r2SCAN+rVV10 gives cesium potassium tin iodide (CsKSnI₆) (R3) a net magnetization of 0.00 μB/atom.
PBE gives TiNBr (Pmmn) a ρ of 3.71 g/cm³, an energy relative to the most stable decomposition products of -15 meV atom⁻¹ and an E_coh per atom of 5.37 eV atom⁻¹.
PBE gives Dy₂PdPt₃In₂ intermetallic (P-4m2) a ρ of 13.14 g/cm³ and a DOS at the Fermi level of 0.46 per eV per atom.
PBE gives LiMg2Ge (Fm-3m) a formation energy of -0.14 eV atom⁻¹.